Computed values

KCuCdS2 [I-4m2] / r²SCAN / net moment 0.00 μB/atom
iron(II) oxide [Immm] / r²SCAN+U+rVV10 (remark: the magnetic order is undecided) / net moment 0.00 μB/atom
SrBiI [P4/nmm] / r²SCAN / net moment 0.00 μB/atom
Mg4Ni3Zn3 [P63/mmc] / r²SCAN / net moment 0.00 μB/atom